First-principles data

r2SCAN+rVV10 gives an unsupported (110) thin film of fluorite-structured CeO2 (Fm-3m) with 8 cation layers (HCl adsorbed on both faces, 2 per 42 Å² on each) (remark: not checked against measurements; sensitive to the arrangement of H) a mean bond length of H2O bound to 1 cation (at the face with the higher vacuum level) of 2.50 Å and a mean Bader charge of H2O bound to 1 cation (at the face with the higher vacuum level) of 0.02 e. HSE06 on r2SCAN geometries gives InAlP2:Cd (P-4m2, [Cd] = 6.8×10²⁰ cm⁻³, 6.25% of Al sites) (ordered alloy, neutral dopants in a periodic supercell, undoped r2SCAN lattice parameters, without SOC) (remark: this method missed its lab check) a calculated change in the band gap on doping (between the host-like band edges) of -0.042 eV.